Simulation summary

We ran vdW-DF-cx on Ag4Hg2Ge2TeS3Se4 in P1 (remark: doubtful: it includes the strain energy of another functional's geometry) and found that its mixing enthalpy with respect to C2 Ag₂HgGeS₂Se₂ and C2 Ag₂HgGeTe₂Se₂ is 8.312 meV per atom.
When Ag2HgGeTeSSe2 in P1 is calculated with hybrid DFT (HSE06) (remark: doubtful: it includes the strain energy of another functional's geometry), the mixing enthalpy with respect to C2 Ag₂HgGeS₂Se₂ and C2 Ag₂HgGeTe₂Se₂ is 7.880 meV per atom.